Computed values

## gaseous HOF⁺, doublet, cation of: hypofluorous acid
ωB97X-D3(BJ) results
oxygen–hydrogen distance: 1.017 Å
oxygen–fluorine distance: 1.289 Å
fluorine–oxygen–hydrogen angle: 105 °

## the gas-phase abstraction SiH(CH3)3 + OH → Si(CH3)3 + H2O
ωB97X-D3(BJ) results
interatomic distance R(O-H) of the newly created bond in the second product: 0.96 Å
Mayer bond order of the second product's new oxygen–hydrogen bond: 1.00
Hirshfeld charge at the O center of the second product: -0.33 e

## gas-phase oxidative addition Ru(cymene) + H2O → RuH(cymene)(OH), cymene: p-cymene
ωB97X-D3(BJ) results
d(O–H) of the broken bond in the product: 2.49 Å
product Mayer bond order for the broken oxygen–hydrogen bond: 0.00
distance between the newly bonded Ru and O atoms in the product: 1.92 Å
Mayer bond order of the new Ru-O bond in the product: 0.92
distance between the newly bonded Ru and H atoms in the product: 1.62 Å
Mayer bond order of the new Ru-H bond in the product: 0.93

## the gas-phase oxidative addition RhCl(PF3)2 + H2O → RhH(OH)Cl(PF3)2
ωB97X-D3(BJ) results
remark: a species has a lower, rearranged form
d(O–H) of the broken bond in the product: 2.88 Å
product Mayer bond order for the broken oxygen–hydrogen bond: 0.02
distance between the newly bonded Rh and O atoms in the product: 1.94 Å
Mayer bond order of the new Rh-O bond in the product: 0.87
distance between the newly bonded Rh and H atoms in the product: 1.51 Å
Mayer bond order of the new Rh-H bond in the product: 0.91

## reactant complex of the gas-phase oxidative addition Rh(acac) + CH3OH → RhH(CH3O)(acac), triplet; acac: acetylacetonate
ωB97X-D3(BJ) results
O-H internuclear distance for the bond broken in going from reactants to products: 0.97 Å
Mayer bond order for the oxygen–hydrogen bond that undergoes cleavage in the reaction: 0.94
d(Rh–O) for the bond formed by the reaction: 2.28 Å
bond order (Mayer) of the Rh–O bond formed on going from reactants to products: 0.26
d(Rh–H) for the bond formed by the reaction: 2.51 Å
bond order (Mayer) of the Rh–H bond formed on going from reactants to products: 0.00

## the transition state of the gas-phase oxidative addition MoCp2 + CH3OH → MoH(CH3O)Cp2, triplet path
ωB97X-D3(BJ) results
r_O–H (breaking bond): 1.64 Å
Mayer bond order of the breaking O–H bond: 0.17
Mo···O separation in the nascent bond: 2.60 Å
forming-bond Mo-O Mayer BO: 0.36
Mo···H separation in the nascent bond: 1.69 Å
forming-bond Mo-H Mayer BO: 0.69

## gas-phase oxidative addition RhCp(CO) + H2O → RhHCp(OH)(CO)
ωB97X-D3(BJ) results
d(O–H) of the broken bond in the product: 2.44 Å
product Mayer bond order for the broken oxygen–hydrogen bond: 0.00
distance between the newly bonded Rh and O atoms in the product: 2.00 Å
Mayer bond order of the new Rh-O bond in the product: 0.83
distance between the newly bonded Rh and H atoms in the product: 1.54 Å
Mayer bond order of the new Rh-H bond in the product: 0.87

## the gas-phase abstraction Si(CH3)3(N(CH3)2) + OH → Si(CH3)3(N(CH2)(CH3)) + H2O
ωB97X-D3(BJ) results
interatomic distance R(O-H) of the newly created bond in the second product: 0.96 Å
Mayer bond order of the second product's new oxygen–hydrogen bond: 1.00
Hirshfeld charge at the O center of the second product: -0.33 e

## the reactant complex of the gas-phase oxidative addition CoCp(CO) + H2O → CoHCp(OH)(CO), triplet
ωB97X-D3(BJ) results
O-H internuclear distance for the bond broken in going from reactants to products: 0.97 Å
Mayer bond order for the oxygen–hydrogen bond that undergoes cleavage in the reaction: 0.97
d(Co–O) for the bond formed by the reaction: 2.25 Å
bond order (Mayer) of the Co–O bond formed on going from reactants to products: 0.22
d(Co–H) for the bond formed by the reaction: 2.66 Å
bond order (Mayer) of the Co–H bond formed on going from reactants to products: 0.00

## gas-phase oxidative-addition pathway from Ir(CH₂CHCH₂)(CO)₃ + H₂O to IrH(CH₂CHCH₂)(OH)(CO)₃
ωB97X-D3(BJ) results
d(O–H) of the broken bond in the product: 2.61 Å
product Mayer bond order for the broken oxygen–hydrogen bond: 0.00
distance between the newly bonded Ir and O atoms in the product: 2.04 Å
Mayer bond order of the new Ir-O bond in the product: 0.74
distance between the newly bonded Ir and H atoms in the product: 1.65 Å
Mayer bond order of the new Ir-H bond in the product: 0.73

## the gas-phase oxidative addition Ir(MeCp) + H2O → IrH(MeCp)(OH)
ωB97X-D3(BJ) results
d(O–H) of the broken bond in the product: 2.43 Å
product Mayer bond order for the broken oxygen–hydrogen bond: 0.00
distance between the newly bonded Ir and O atoms in the product: 1.92 Å
Mayer bond order of the new Ir-O bond in the product: 1.00
distance between the newly bonded Ir and H atoms in the product: 1.61 Å
Mayer bond order of the new Ir-H bond in the product: 0.95

## reactant complex of the gas-phase oxidative addition Ir(EtCp) + CH3OH → IrH(CH3O)(EtCp), in the S = 1 spin state
ωB97X-D3(BJ) results
O-H internuclear distance for the bond broken in going from reactants to products: 0.96 Å
Mayer bond order for the oxygen–hydrogen bond that undergoes cleavage in the reaction: 0.95
d(Ir–O) for the bond formed by the reaction: 2.16 Å
bond order (Mayer) of the Ir–O bond formed on going from reactants to products: 0.31
d(Ir–H) for the bond formed by the reaction: 2.63 Å
bond order (Mayer) of the Ir–H bond formed on going from reactants to products: 0.00